Q: What does r2SCAN give for monoclinic Sc2Pd3Au4 (C2/m, No. 12)?
A: The mean distance from Sc to its 12 nearest neighbours is 2.880 Å.